First-principles data

ordered Hf0.75Zr0.25O2 [Pmm2, no. 25], In replacing Hf (InHf) (site 2 of 2), 1 in 6 by mBJ -> net spin magnetic moment per cell 1 Bohr magnetons, max. atomic spin moment ms 0.245 Bohr magnetons
SnSSe [P3m1, no. 156], Nb replacing Sn (NbSn) (site 2 of 2), 25% Nb by PBE+D3(BJ) (remark: doubtful: the moment doesn't fit the electron count, so bands are partly filled on this k-mesh) -> net spin magnetic moment per cell 0.666 Bohr magnetons, max. atomic spin moment ms 0.461 Bohr magnetons
tungstenite (WS2) [P63/mmc, no. 194], neutral W vacancy defect (VW), under +2.4% of biaxial strain in the (0001) plane, 24-atom cell by GGA-PBE (remark: doubtful) -> net spin magnetic moment per cell 0.000 Bohr magnetons
Cs3TaO8 [I-42m, no. 121], Cl replacing O (ClO) (site 1 of 2), 1 in 16 by WC -> net spin magnetic moment per cell 1 Bohr magnetons, max. atomic spin moment ms 0.506 Bohr magnetons